First-principles data

SOGGA predicts that Hf2Zr2VSe10 [C2/m] (remark: doubtful: it includes the strain energy of another functional's geometry) has an energy of formation of -1.1 eV/atom.
r2SCAN+SOC predicts that tetragonal Ir2NbRu [P4/mmm, #123] has a density of states within about 0.4 eV of the Fermi level of 0.658 states/eV per atom.
r2SCAN+D3(BJ)-ATM predicts that a Cl dopant on a Te site in trigonal RuTe2Zr6 [P31m, #157] (site fraction 1/6) has a density of states within about 0.4 eV of the Fermi level of 0.746 states/eV per atom.
PBEsol predicts that the monoclinic Na2S3U (010) surface [C2/m, #12] (17.8 Å thick film) has a surface energy of 1.1 J/m2.
r2SCAN gives a (110)-oriented slab of Mg2MnS6Sc2 (approximately 10 Å thick, indexed in the unit cell of the ordered structure) an ionization energy of 5.3 eV.
r2SCAN predicts that Ba4ZrTaRu2O12 [R-3m] has an energy of formation of -2.7 eV/atom.
r2SCAN predicts that orthorhombic In3ScZr2 [Cmmm, #65] has an energy of formation of -0.5 eV/atom.
HSE12s gives a (001)-oriented slab of Cd4MgO5 (approximately 9 Å thick, with Ca on the outermost Cd sites) a calculated smallest direct gap of 3.424 eV.